{"formula": "aluminum(III) oxide", "case": "Al knock-on, corundum phase, site bonded to 6 oxygen atoms, 190-atom box at 0 K, knock-on in the [1 -0.81 -0.19 -0.49] direction, 39° from head-on with a bonded neighbor, initial line of flight missing the aluminum atom 3.1 Å ahead by 0.7 Å", "xc": "r2SCAN molecular dynamics", "maximum kinetic energy of any atom other than the PKA at a recoil energy of 35.7 eV [eV]": 5.7, "maximum kinetic energy of any atom other than the PKA at a recoil energy of 42.8 eV [eV]": 7.1, "maximum kinetic energy of any atom other than the PKA at a recoil energy of 51.4 eV [eV]": 8.9, "maximum kinetic energy of any atom other than the PKA at a recoil energy of 56.3 eV [eV]": 9.9, "maximum kinetic energy of any atom other than the PKA at a recoil energy of 61.6 eV [eV]": 10.9}
{"formula": "SiGe", "sg": "F-43m", "case": "recoiling Ge atom, bonded to 4 Si, 144-atom cell at 0 K, kicked along [1 0.08 0.09], 55° from pointing at a bonded neighbour, on a line that passes 1.4 Å from the Si atom 4.4 Å ahead", "xc": "r2SCAN molecular dynamics", "maximum kinetic energy of any atom other than the PKA at a recoil energy of 18.8 eV [eV]": 2.6, "maximum kinetic energy of any atom other than the PKA at a recoil energy of 20.6 eV [eV]": 3.3}
{"formula": "magnesium monoxide", "sg": "Fm-3m", "case": "O knock-on, PKA coordinated by 6 Mg, 184-atom supercell, 0 K, recoil direction [0.2 -0.44 1], 26° from the direction to a bonded neighbor, impact parameter 0.8 Å with the Mg atom 4.6 Å ahead", "xc": "r2SCAN molecular dynamics", "maximum kinetic energy of any atom other than the PKA at a recoil energy of 11.9 eV [eV]": 3.3, "maximum kinetic energy of any atom other than the PKA at a recoil energy of 17.2 eV [eV]": 4.9, "maximum kinetic energy of any atom other than the PKA at a recoil energy of 20.6 eV [eV]": 5.9, "maximum kinetic energy of any atom other than the PKA at a recoil energy of 24.8 eV [eV]": 7.0, "maximum kinetic energy of any atom other than the PKA at a recoil energy of 29.7 eV [eV]": 8.2, "maximum kinetic energy of any atom other than the PKA at a recoil energy of 35.7 eV [eV]": 9.4}